Simulation summary

At the HSE06 on r2SCAN geometries level, an O atom (bonded to 1 Ga and 2 Zn; 2.88 Å from the defect) at an O vacancy holding one H (charge +1; as H on metal; the missing O was bonded to 2 In and 1 Ga; nearest metals Ga at 1.7 Å, In at 2.0 Å, In at 2.4 Å, Ga at 3.3 Å and Zn at 3.8 Å) in a-InGaZnO4 (low density, 4.75 g/cc) (remark: such values missed their lab check; a learned potential made the glass) shows a ¹⁷O quadrupole coupling C_Q (eQV_zz/h) of 4.67 MHz.